Calculated properties

| Crystal | System | Theory | Remark | Result |
|---|---|---|---|---|
| amorphous In-Ga-Zn oxide (In:Ga:Zn = 1:1:2) | mean spectrum of 32 random O atoms, defect-free, 1 eV broadening, energy scale calibrated to ZnO's measured peak | r2SCAN with half a core hole | not checked against measurements; a learned potential made the glass | peak cross-section of the O K-edge absorption (the only peak) 1.00 Mb |
| normal-density SiO₂ continuous random network generated by bond switching | one NH3 molecule, energetically preferred site in one glass model, centered 2.36 Å from the nearest atom of the unperturbed network, closest approach N–Si at 2.00 Å, guest at rest | r2SCAN+rVV10 | the glass is a bond-switching model | harmonic wavenumber of the guest with the glass held still (7th highest mode) 770 cm-1; harmonic wavenumber of the guest with the glass held still (8th highest mode) 760 cm-1; harmonic wavenumber of the guest with the glass held still (9th highest mode) 400 cm-1; harmonic wavenumber of the guest with the glass held still (10th highest mode) 290 cm-1; harmonic wavenumber of the guest with the glass held still (11th highest mode) 190 cm-1 |
| pristine TiN(100) | reaction RuO4 → RuO3* + O* at a full inhibitor layer of N,N-dimethylaniline (bound by PhNMe2 → C8H10N* + ½ H2; 2.2 per nm²), less one molecule per cell,, surface cell area 1.78 nm² | optB88-vdW//r2SCAN+rVV10 | not checked against measurements; its electronic state is in doubt; other bonds change too | reaction energy (from the separated reactants to the adsorbed products) -8.20 eV |
| gas-phase reaction TaCl5 → TaCl4 + Cl | - | a collision-limit estimate on ωB97M-V//PBE0-D3(BJ) | not checked against measurements | log10 of an upper bound on the high-pressure rate constant in s⁻¹ (200 °C) -20.1; log10 of an upper bound on the high-pressure rate constant in s⁻¹ (300 °C) -13.5; log10 of an upper bound on the high-pressure rate constant in s⁻¹ (400 °C) -9.0 |
| gas-phase reaction HfBr(NMe2)3 → Hf(NMe2)3 + Br | - | a collision-limit estimate on PBE0-D3(BJ) | not checked against measurements | log10 of an upper bound on the high-pressure rate constant in s⁻¹ (200 °C) -35.2; log10 of an upper bound on the high-pressure rate constant in s⁻¹ (300 °C) -26.1; log10 of an upper bound on the high-pressure rate constant in s⁻¹ (400 °C) -19.7 |
| bare Al(111) | Cl atom (in Cl3Hf; bonded to Hf; one of 3 alike) of the adsorbed product of the step HfCl4 → HfCl3* + Cl*, coverage 0.91 per nm² | PBEsol ΔSCF on r2SCAN+rVV10 geometries | not checked against measurements; the product may have lower forms | core-level Cl 2p3/2 binding-energy shift (relative to Cl bonded to Hf in gaseous HfCl4, after adding the adsorbate-free surface's work function) -3.19 eV |
| a-In-Zn-O (cation ratio In:Zn = 5:1) | In atom (bonded to 5 O; to 6 O without the defect; 2.33 Å from the defect) at an O vacancy (charge 0; the missing O was bonded to 4 In; nearest metals In at 2.0 Å, In at 2.1 Å, In at 2.3 Å, In at 2.4 Å and In at 3.5 Å) | r2SCAN | such values missed their lab check, which had only other elements; a learned potential made the glass; it may ionize in a larger cell | quadrupole coupling C_Q of ¹¹⁵In 208 MHz; field-gradient asymmetry η 0.33 |
| a free-standing (100) film of 6 cation layers cut from monoclinic (P21/c) HfO2 | with 2 H2O taken up on each face per 27 Å² cell | r2SCAN+rVV10 | not checked against measurements; sensitive to the arrangement of H; the k-mesh can miss a band edge | ionisation energy (mean of both faces) 7.16 eV; electron affinity (mean of both faces) 2.43 eV; computed band gap (counting any surface states) 4.7 eV |
| rearranged model of OH-containing a-InGaZnO₄ with HF adsorbed at an areal density of 0.9 nm⁻² | removal of one surface atom as H2O(g), 1.16 nm² supercell | r2SCAN+rVV10 | not checked against measurements; an upper bound; one patch of a glass that a learned potential made | removal energy (at the easiest site found, with any ligands taken from the surface) 1.88 eV |
| Rh(CH2CHCH2)(CO)2 adsorbed on Rh(111) | - | r2SCAN+rVV10//rev-vdW-DF2 | the same calculation in rev-vdW-DF2 missed its lab check; the slab's lower magnetic state isn't used | adsorption energy (negative if bound) -3.78 eV; formation energy (against Rh(s), CH4(g), H2O(g) and H2(g)) 4.83 eV |
| loss of one H atom from adsorbed CH₃CH₂CH to the Co/Si-terminated CoSi(100) surface, leaving CH₃CH₂C* and H* | - | harmonic transition-state theory on r2SCAN+rVV10//rev-vdW-DF2 | the same calculation in rev-vdW-DF2 missed its lab check on barriers; the slab's lower magnetic state isn't used | log10 of the forward rate constant in s⁻¹ (200 °C) 6.6; log10 of the forward rate constant in s⁻¹ (300 °C) 7.8; log10 of the forward rate constant in s⁻¹ (400 °C) 8.6; log10 of the backward rate constant in s⁻¹ (300 °C, per site at unit coverages) 8.7 |
| gas-phase reaction TiCl(OH)3 → TiCl(OH)2 + OH | - | PBE0-D3(BJ) | - | Ti-O distance to the leaving ligand in the reactant 1.782 Å; total Wiberg-Mayer bond order to the leaving ligand 1.05; relaxed force constant of the bond that breaks 380 N/m; Bader charge on the leaving ligand in the reactant -0.56 e; electronic dissociation energy to unrelaxed fragments 477 kJ/mol |
| boron-doped ZrO₂ in the polar Pca2_1 phase, B on 6.25% of cation sites with compensating V_O on 1.56% of O sites | stress-free, single Zr₃₀B₂O₆₃ special quasirandom structure, collective polarization reversal through the Pbcm intermediate with oxygen crossing the cation planes | r2SCAN | not checked against measurements | switching barrier 115.1 meV per formula unit; energy of the reversed state relative to the start, with the dopants left in place 15.7 meV per formula unit; spontaneous polarization (half the charge switched along c) 63.3 μC/cm² |
| HBr on the Al/Sc-terminated (111) surface of Al₃Sc | - | RPBE//rev-vdW-DF2 | the same calculation in rev-vdW-DF2 missed its lab check; some starts fell apart, so it may be short-lived | adsorption energy (negative if bound) -0.03 eV |
| amorphous In-Ga-Zn oxide (In:Ga:Zn = 10:1:1) | O atom (bonded to 2 In and 1 Ga; 2.82 Å from the defect) at an O vacancy holding two H (charge +2; as one H on metal and a hydroxyl; the missing O was bonded to 3 In; nearest metals In at 1.8 Å, In at 2.3 Å, In at 2.3 Å, In at 3.2 Å and In at 3.6 Å) | r2SCAN | not checked against measurements; a learned potential made the glass; without the cell's charged background, about 0.2 eV higher per unit of positive charge; with the core hole its sign may differ | initial-state O 1s binding-energy shift (relative to its element's mean in the defect-free film) -0.09 eV; initial-state O 1s binding-energy shift (relative to the same atom without the defect) 0.12 eV |
| clean W(110) surface | C atom (bonded to 2 H, C and S) of intact adsorbed EtSH, surface concentration Γ = 0.88 nm⁻² | r2SCAN ΔSCF on r2SCAN+rVV10 geometries | its lab check passed, but had no case like this; at best metastable, as a reacted form is lower | core-level C 1s binding energy (from the Fermi level, calibrated to one measured line) 285.09 eV |
| gas-phase dissociative ionization e⁻ + SiMe2Cl2 → SiMe2Cl + Cl⁺ + 2 e⁻ | - | CCSD(T)//ωB97X-D3(BJ) | not checked against measurements | thermochemical threshold energy at 0 K 17.83 eV |
| V_Ge near the fully strained Si₀.₇₅Ge₀.₂₅/Si(001) heterointerface | 7.6 Å from interface 1 on the Si₀.₇₅Ge₀.₂₅ side, at a site with 2 Ge and 2 Si nearest neighbours | r2SCAN | one site in one model; the same calculation in HSE06 missed its lab check | transition level above valence band of Si0.75Ge0.25 (0/-1) 0.26 eV |
| a-In-Zn-O (cation ratio In:Zn = 1:2) | In atom (bonded to 5 O at 2.05 to 2.21 Å), pristine, quenched model 1 | r2SCAN | such values missed their lab check, which had only other elements; a learned potential made the glass | quadrupole coupling C_Q of ¹¹⁵In -194 MHz; field-gradient asymmetry η 0.37 |
| La on Hf's site in a stack of orthorhombic Hf0.5Zr0.5O2 between TiN(111) electrodes with 5.6 more O per nm² | 7.7 Å from the electrode's outer plane at interface 1, in the orthorhombic Hf0.5Zr0.5O2, at a site bonded to 7 O, 6.3×10¹³ per cm² | r2SCAN | one site in one model; the oxide holds a little charge at the Fermi level; another charge is nearly as low | charge state at the electrode's Fermi level -1 e |
| S substituting for Co at the coincidence interface of Si-terminated CoSi2(111) with Si-terminated 3C-SiC(111) | substituting on the most compressed Co site, one solute atom per 1.10 nm², matched at 9:13 surface cells, rotated by 13.9°, SiC strained by 1.5% and 1.5% | r2SCAN | not checked against measurements; an idealized interface, with no sites tried inside the SiC | segregation energy from a substitutional site in bulk CoSi2 (negative if bound) 0.68 eV |
| (0001) surface of β-Si₃N₄ with NH₂ and NH coverages of 6.0 and 6.0 nm⁻² | C atom (in C10H24N3W; bonded to 3 H and N; one of 2 alike) of the adsorbed product of the step N-H* + W(NtBu)2(NMe2)2 → N-W(NtBu)2(NMe2)* + HNMe2, surface concentration Γ = 0.67 nm⁻² | r2SCAN ΔSCF on r2SCAN+rVV10 geometries | its lab check passed, but had no case like this; the product may have lower forms | core-level C 1s binding energy (from the vacuum level of the adsorbate-free surface, calibrated to one measured line) 289.87 eV |
| conversion of aqueous [Cu(H₂O)₆]²⁺ to [Cu(C₃H₅O₃)(H₂O)₄]⁺ with uptake of one C₃H₅O₃⁻ and loss of 2 H₂O | ligand, in any protonation state: L-lactate | ωB97M-V/C-PCM//B3LYP-D4 with no outer waters | the same calculation in ωB97M-V/SMD missed its lab check | log10 of the binding constant at 25 °C 11.6 |
| GaAs:Mg (F-43m, N_Mg = 3.4×10²⁰ cm⁻³, 1.56% of Ga sites) | neutral dopants on a regular lattice, r2SCAN cell of the dopant-free crystal, SOC off | LAK on r2SCAN geometries | not checked against measurements | Fermi level below the valence band edge (undoped host with as many holes in jellium) 0.141 eV |
| clean Ru(0001) surface | reaction CoCp(CO)2 → C7H4CoO2* + H* (by C-H scission; CoCp(CO)2 = dicarbonyl(cyclopentadienyl)cobalt) at a full inhibitor layer of (dimethylamino)trimethylsilane (bound by SiMe3(NMe2) → SiC5H14N* + ½ H2; 1.9 per nm²), surface cell area 1.57 nm² | r2SCAN+rVV10 | the inhibitors move aside, over an unknown barrier | reacting C-H distance at the transition state 1.48 Å; reacting H-Ru distance at the transition state 1.69 Å; reacting C-Ru distance at the transition state 2.15 Å |
| amorphous sp² network of BN | one H2 molecule, energetically preferred site in one glass model, centered 3.05 Å from the nearest atom of the unperturbed network, closest approach H–B at 2.97 Å, guest at rest | r2SCAN+rVV10 | the glass is a bond-switching model; for the intact gas, which may also react with the glass | harmonic wavenumber of the guest with the glass held still (highest mode) 4330 cm-1; harmonic wavenumber of the guest with the glass held still (2nd highest mode) 260 cm-1; harmonic wavenumber of the guest with the glass held still (3rd highest mode) 180 cm-1; harmonic wavenumber of the guest with the glass held still (4th highest mode) 170 cm-1; harmonic wavenumber of the guest with the glass held still (5th highest mode) 130 cm-1 |
| O-deficient, N-doped tetragonal HfO₂ (P42/nmc) with 6.25% N on anion sites and 3.12% compensating vacancies on O sites | supercell of Hf₃₂O₅₈N₄, σij = 0 for all components | LDA | not checked against measurements; the tetragonal cell is distorted, and is tetragonal only on average | shortest edge of the pseudocubic cell 5.015 Å; middle edge of the pseudocubic cell 5.033 Å; longest edge of the pseudocubic cell 5.070 Å |
| interstitial Ir in amorphous W₃₉Si₂₃N₃₈ | largest-void insertion with ionic relaxation, mean of the per-site values | r2SCAN | a learned potential made the glass | Bader charge of Ir (at rest) -0.78 e; Bader volume of Ir (at rest) 20.6 Å³; magnetic moment of Ir (at rest) 0.0 μB; distance from Ir to its nearest atom (at rest) 2.08 Å |
| O-doped wurtzite GaN with O on 12.5% of anion sites and charge-compensating vacancies on 4.17% of cation sites | supercell of Ga₄₆N₄₂O₆, σij = 0 for all components | LDA | the same calculation in r2SCAN+rVV10 missed its lab check | optical permittivity perpendicular to c 5.37; optical permittivity along c 5.54 |
| pristine RuAl(110) | C atom (bonded to 2 F and C, and to Ru of the surface; one of 2 alike) of intact adsorbed hexafluorobutadiene, surface concentration Γ = 1.00 nm⁻² | PBEsol ΔSCF on r2SCAN+rVV10 geometries | not checked against measurements; at best metastable, as a reacted form is lower | core-level C 1s binding-energy shift (relative to C bonded to 2 F and C in gaseous C4F6, after adding the adsorbate-free surface's work function) -3.45 eV |
| reaction SiH₂I₂(a) → SiHI₂(a) + H(a) on δ-Ni₂Si(100), Ni termination, b < a < c axis convention | - | rev-vdW-DF2 | this method missed its lab check; it probably has a faster way to split | energy of the transition state relative to the gas-phase reactant -2.46 eV |
| a-In-Zn-O (cation ratio In:Zn = 1:1) | O atom (bonded to 3 In and 1 Zn at 2.08 to 2.25 Å), pristine, quenched model 2 | r2SCAN with semicore states | such values missed their lab check; a learned potential made the glass | quadrupole coupling C_Q of ¹⁷O -2.87 MHz |